DFT results

We ran HSE06 hybrid DFT on the (210) face of rock-salt ScN (Fm3̄m, #225) (outermost layer ScN, subsurface ScN, from the bulk band edges) and found that its ionization energy is 4.03 eV.

We ran r2SCAN with HSE06 band edges on a S vacancy in BaAuSF (Cmme, #67) and found that its ZPL energy for hole capture by the -2 charge state is 1.67 eV, its d_FC (hole capture, initial charge state -2) is 0.33 eV, its average vibrational quantum for hole capture by a center of charge -2 is 18 meV, its lower-bound Huang-Rhys factor for capture of a hole by the defect with charge -2 is 18.2, its classical activation barrier to radiationless hole capture at a centre of charge -2 is 1.38 eV and its PL peak position for radiative hole capture by the -2 charge state is 1.34 eV.

When CsScCl₃ (P6₃/mmc, #194) is calculated with r2SCAN+rVV10, the distance between the nearest scandium and chlorine atoms is 2.58 Å and the distance between the nearest cesium and chlorine atoms is 3.65 Å.

When substitutional Sb on the Ge site in BeGeP₂ (I4̄2d, #122) is calculated with r2SCAN with HSE06 band edges (remark: further charges may be stable), the unpaired electron count at charge +1 is 0.00 and the unpaired electron count at charge 0 is 1.

When BaCoGa (P2₁/m, #11) is calculated with r2SCAN+rVV10, the nearest-neighbour spacing d(Co–Co) is 2.32 Å, the distance between the nearest cobalt and gallium atoms is 2.41 Å and the distance between the nearest barium and cobalt atoms is 3.01 Å.

When the (100) face of Y₂ZnS₄ (Pnma, #62) (outermost layer Y, subsurface 2 S) is calculated with r2SCAN meta-GGA, the Δz of surface Y (positive away from the slab center) is -1.51 Å.

We ran r2SCAN+rVV10 with HSE06 band edges on interstitial Se in MgCdSe2 (P-4m2) and found that its luminescence band width at 300 K for capture of an electron by the defect with charge +1 is 0.32 eV.

We ran r2SCAN meta-GGA on the (110) face of HoCoGe₂ (Cmcm, #63) (outermost layer Ho, subsurface Ge) and found that its Δz of surface Ho (positive away from the slab center) is -0.39 Å.

When Y on Cd's site in CdS (P63mc) (site 2b at 1/3 2/3 0.17) is calculated with HSE06 hybrid DFT, the charge-state transition level (+1/0) referenced to the VBM is 2.14 eV and the charge-state transition level (+1/0) under the CBM is 0.03 eV.

We ran r2SCAN+rVV10 on the (010) surface of SrPdPtBi2 (P21/m) (ending in SrPdPtBi2 over SrPdPtBi2) and found that its γ_surf is 0.81 J/m^2.

We ran r2SCAN with HSE06 band edges on substitutional Al on the Si site in Na₂BeSiO₄ (P2₁/c, #14) (defect formation energy minimized over growth conditions) (remark: further charges may be stable) and found that its E_form at the VBM (q = 0) is 1.89 eV and its E_form at the VBM (q = -1) is 3.47 eV.

When the (010) face of monoclinic LuNiO₃ (outermost layer 2 O, subsurface Lu) is calculated with r2SCAN meta-GGA, the Δz of surface O (positive away from the slab center) is -0.17 Å.

We ran r2SCAN+rVV10 on the (100) face of Ba₃GaSb₃ (Pnma, #62) (outermost layer 3 Ba (out of Ba₃Sb₃), subsurface 3 Sb (out of Ba₃Sb₃), 2 Ga, Ba₃Sb₃, Ba₃Sb₃, 2 Ga, Ba₃Sb₃, Ba₃Sb₃ and 2 Ga) and found that its γ_surf is 0.55 J/m^2.

When the (101) face of Ag₂GaAlS₄ (I4̄, #82) (outermost layer Ag, subsurface S, Ag, S and Al, from the bulk band edges) is calculated with HSE06 hybrid DFT, the CBM depth below vacuum is 3.73 eV.

We ran r2SCAN+U on the (010) surface of ErMn2O5 (Pbam) (ending in Mn over O, from the bulk band edges) (remark: 4f levels left out) and found that its CBM depth below vacuum is 3.84 eV.

We ran r2SCAN meta-GGA on the (011) surface of Ti3CN2 (Immm) (ending in N over Ti and N and, on the other side, ending in Ti over C) and found that its mean surface energy γ is 2.81 J/m^2 and its mean surface stress (f_xx + f_yy)/2 (tension positive) is 0.8 N/m.